{"compound": "Ru/Mo(110), single adatom at a close-packed step", "method": "r2SCAN+rVV10", "remark": "the slab's magnetism may be an artefact", "distance to the nearest Mo atom (at the step's foot) [Å]": 2.39, "Bader charge (at the step's foot) [e]": -0.68, "magnitude of its Hirshfeld spin moment (at the step's foot) [μB]": 0.02}